At the HSE06 level, an adatom of vanadium on free-standing monolayer 2H-WS2 shows a most stable charge with Fermi level in mid gap of 1 e, a highest stable charge of 1 e and a lowest stable charge of 0.00 e.

According to DLPNO-CCSD(T)/CBS//B3LYP-D4 plus ωB97M-V/SMD solvation, the reaction of HF2⁻ with SiF3-CH2OH in water that breaks the Si-C bond (cluster model of an as-made or post-plasma low-k film) (3 added explicit waters, c(etchant) = 1 mol/L, along the associative path) (remark: this method missed its lab check; the change with temperature is unreliable) has a log10 of the Eyring rate per bond in s⁻¹ (80 °C, 1 mol/L of etchant) of -4.0.